formula & symmetry & system & functional & remark & result \\
\hline
BaTiBi$_3$ & P6$_3$/mmc & - & r²SCAN+rVV10 & - & theoretical bandgap 0.0 eV \\
SrSn$_2$Te$_3$(11-20) & P-3m1 & thickness t = 6.8 Å & HISS & - & IP 4.4 eV \\
Cd$_2$InVAs$_4$ & I-4 & $\mathrm{Mo_{V}}$, 1 out of 4 & hybrid DFT (HSE06) & - & energy of substitution 1.2 eV \\
In$_5$Al$_3$As$_8$ & Pm & $\mathrm{In_{As}}^{0}$ (site 3 of 8), supercell size: 32 atoms, reference: pure elements & hybrid DFT (HSE06) & doubtful: it includes the strain energy of another functional's geometry & E$_{form}$ 3.0 eV \\
triclinic bismuth tantalate & - & $\mathrm{Ge_{O}}$ (site 8 of 8), 1 out of 16 & hybrid DFT (HSE06) & - & average distance from the dopant site to its 3 nearest neighbors 2.410 Å; relative change in volume per atom 5.306 % \\
Fe$_2$Pd & Fd-3m & - & DFT (r2SCAN) & - & lattice parameter along the a axis 6.795 Å \\
BaSrPd2P2 & P-3m1 & - & r²SCAN+SOC & - & mean density of states in a window of roughly ±0.2 eV centred on E$_F$ 0.598 states/eV per atom \\
WV3Se8 & Cm & sheet, 1 layer & r²SCAN+rVV10 & - & theoretical bandgap 0.0 eV \\
Sr$_3$Ga$_8$ & C2/m & $\mathrm{Si_{Ga}}$ (site 2 of 4), 1 out of 24 & PET-MAD-S 1.6 (machine-learned potential) & - & energy of substitution 0.1 eV \\
Au$_{12}$CuIn$_3$ & Amm2 & $\mathrm{N_{i}}^{0}$, supercell size: 32 atoms, reference: pure elements & DFT (r2SCAN) & - & E$_{form}$ 2.9 eV \\
rock-salt zinc oxide(110) & - & thickness t = 9.1 Å & DFT (r2SCAN) & - & surface energy per unit area 1.7 J m⁻² \\
ZrTi$_2$Ni$_9$(0001) & R-3m & thickness t = 18.7 Å & hybrid DFT (HSE06) & - & vacuum work function 4.8 eV \\